Simulation summary

H-precovered 4H-SiC(0001) surface with bilayer steps, bare only where the reaction needs open sites, reaction CH3Cl(g) → CH3* + Cl* (dissociative adsorption) at two neighbouring atoms of a step's edge (bare C and bare C), 2.62 nm² cell by r2SCAN+rVV10 (remark: this method missed its lab check on barriers; a higher saddle may lie on the way; a spin crossing wasn't calculated) => barrier height referenced to the adsorbed state 1.32 eV, apparent barrier referenced to separated reactants 1.06 eV, activation energy for the back reaction 3.69 eV, max(E_j − E_i) over all states i and later states j of the reaction path 1.32 eV
aqueous Mo–O cleavage intermediate of MoO2(OH)-OMoO2OH (cluster model for MoO3) with HF2⁻ as the attacking species, no further explicit waters, etchant at 1 mol/L, a path on which the metal first binds the new group; at this point: with the bond whole and a new group other than water on the metal by B3LYP-D4/C-PCM => length of the Mo–O bond to the leaving group 1.866 Å, new Mo–F bond length 1.899 Å, angle subtended at the central atom by the added group and the leaving group 129 deg
amorphous In2O3, O atom (bonded to 4 In; 3.97 Å from the defect) at interstitial H (charge +1; as a hydroxyl; nearest metals In at 2.6 Å, In at 2.7 Å, In at 2.7 Å, In at 2.9 Å and In at 2.9 Å) by DFT (r2SCAN) (remark: not checked against measurements; a learned potential made the glass; without the cell's charged background, about 0.2 eV higher per unit of positive charge; with the core hole its sign may differ) => initial-state O 1s core-level binding energy shift relative to the O average in the defect-free film -0.13 eV, initial-state contribution to the O 1s binding energy shift, referenced to the same atom with no defect present 0.09 eV
a-In–Ga–Zn–O with cation ratio In:Ga:Zn = 2:1:2, In atom (bonded to 4 O; 3.92 Å from the defect) at interstitial H (charge -1; as H on metal; nearest metals Zn at 1.7 Å, Ga at 2.0 Å, Zn at 2.0 Å, Ga at 3.1 Å and Zn at 3.2 Å) by DFT (r2SCAN) (remark: not checked against measurements; a learned potential made the glass; usually not the lowest form at this charge; without the cell's charged background, about 0.2 eV higher per unit of positive charge; with the core hole its sign may differ) => initial-state In 1s core-level binding energy shift relative to the In average in the defect-free film -0.25 eV, initial-state contribution to the In 1s binding energy shift, referenced to the same atom with no defect present 0.07 eV